Crystal & Symmetry & System & Theory & Result \\
\hline
FePd5 & Cmmm & (010) surface, 17.2 Å film & hybrid DFT (HSE06) & net magnetic moment μ 0.86 Bohr magnetons per atom \\
Cd3ZnS4 & P3m1 & neutral Cd vacancy (site 1 of 6), 48-atom cell, from the pure elements & DFT-PBEsol & ΔE$_f$ 3.89 eV \\